Computed values

La2AsSe (P4/mmm), (110) surface, 12.1 Å film
functional: HISS
remark: doubtful
work function: 2.55 eV

RuRhCoAl3 (P3m1), (11-20) surface, 4.1 Å film
functional: r2SCAN+rVV10
work function: 4.83 eV

LaYO2, (11-20) film, about 13 Å thick (on the ordered crystal's own axes)
functional: DFT-r2SCAN
work function: 2.35 eV

Ta4MoCr intermetallic (P4/mmm), (1 1 0) face, 8.9 Å thick film
functional: DFT-r2SCAN
work function: 4.71 eV

Ni5Ge (nickel germanide) (C2/m), (1 0 0) face, 14.7 Å thick film
functional: DFT-HSE06
remark: doubtful: the run may have ended in a false, metastable or unconverged electronic or spin state
work function: 3.74 eV

ordered Hf0.5Ti1.5Ga (Pmc2_1), (1 1 0) face, 9.5 Å thick film
functional: MS-B86bl
work function: 3.22 eV

CoPd intermetallic (P-6m2), (11-20) face, 5.3 Å thick film
functional: DFT-HSE06
work function: 4.54 eV

HfCoAl intermetallic (P-62m), (10-10) face, 5.9 Å thick film
functional: DFT (LDA)
work function: 3.43 eV

Pt2Ni intermetallic (I4/mmm), (1 0 0) face, 5.4 Å thick film
functional: DFT-r2SCAN
work function: 5.13 eV

Zr8CN2 (C2/m), (001) surface, 4.9 Å film
functional: vdW-DF2
work function: 3.28 eV

ordered Ta0.5Nb1.5C (Pmn2_1), (1 0 0) face, 9.2 Å thick film
functional: SG4
work function: 3.35 eV

Fe2Pt2Pd5 intermetallic (C2/m), (0 0 1) face, 7.8 Å thick film
functional: DFT-HSE06
work function: 4.48 eV

Pd6Ag2B (palladium silver boride) (Fm-3m), (1 1 1) face, 18.5 Å thick film
functional: DFT-HSE06
work function: 4.82 eV

ZrVTe4 (zirconium vanadium telluride), two-dimensional structure
functional: DFT-HSE06
remark: doubtful: this k-mesh is coarse for a metal
work function: 5.31 eV

Ca6ZnGa (I4/mmm), (100) surface, 7.8 Å film
functional: DFT-PBEsol
work function: 2.99 eV

ordered CaSnAs0.5P0.5, thin (110)-oriented layer, thickness of about 12 Å, with substitution of the outermost Ca by Ba
functional: HISS+SOC
work function: 3.02 eV

PtCu4Ga intermetallic (P-3m1), (11-20) face, 4.1 Å thick film
functional: DFT-PBEsol
work function: 4.65 eV

Hf2NiSi2 (hafnium nickel silicide) (C2/m), (0 1 0) face, 7.7 Å thick film
functional: DFT-PBEsol
work function: 4.34 eV

YZr2Ga intermetallic (Cmcm), (1 1 0) face, 8.3 Å thick film
functional: SCAN+rVV10
work function: 3.25 eV

Ag3Zn3In intermetallic (P6_3/m), (0001) face, 4.6 Å thick film
functional: DFT-PBEsol
work function: 4.39 eV

TiRu5Si4 (titanium ruthenium silicide) (P4/mmm), (1 1 0) face, 8.3 Å thick film
functional: r2SCAN+SOC
work function: 4.80 eV

ScPdGa (P-6m2), (11-20) surface, 6.5 Å film
functional: HSEsol
work function: 4.44 eV

Rb2TaCl6 (Fm-3m), (111) surface, 11.5 Å film
functional: DFT (LDA)
remark: doubtful
work function: 3.63 eV

TaNbMnB4 (tantalum niobium manganese boride) (Imm2), (0 1 0) face, 4.8 Å thick film
functional: DFT-PBEsol
work function: 4.86 eV